Calculated properties

The (11-20) facet of TlYS2 (No. 166) (5.9 Å thin film) was studied in SevenNet-0 (machine-learned potential), where its surface energy σ equals 0.70 J m-2.

The (100) surface of MnP-type NiSi (Pnma) (7.8 Å film) was studied in PBE, where its surface energy σ equals 2.10 J m-2.

Within LDA, the (100) facet of HfVSi (No. 129) (5.4 Å thin film) (remark: doubtful: it includes the strain energy of another functional's geometry) is found to have a surface energy σ of 2.93 J m-2.

The (010) facet of Ru2PAs (No. 31) (11.2 Å thin film) was studied in WC (remark: doubtful: it includes the strain energy of another functional's geometry), where its surface energy σ equals 2.07 J m-2.